Calculated properties

Li3BS3 (Pnma), Ag in an interstitial position; r2SCAN+rVV10; interstitial silver binding energy: -2.44 eV; volume change on inserting one Ag atom: 5.1 Å3; change in total magnetization of the cell upon insertion of one Ag atom: 1 μB
HgCd4Te5 (R3m), Ag in an interstitial position; DFT-r2SCAN (remark: may include the filling of a band); interstitial silver binding energy: -1.27 eV
scrutinyite (PbO2), Ag in an interstitial position; DFT-r2SCAN; interstitial silver binding energy: -1.31 eV; volume change on inserting one Ag atom: 23.1 Å3; change in total magnetization of the cell upon insertion of one Ag atom: 0.00 μB
Ca2ZnSi2O7 (P-421m), interstitial Ag; DFT-r2SCAN; interstitial silver binding energy: -3.16 eV; volume change on inserting one Ag atom: 16.2 Å3; change in total magnetization of the cell upon insertion of one Ag atom: 1 μB
Hg3CdTe4 (P-43m), Ag in an interstitial position; r2SCAN+rVV10; interstitial silver binding energy: -1.19 eV; volume change on inserting one Ag atom: 7.0 Å3; change in total magnetization of the cell upon insertion of one Ag atom: 0.00 μB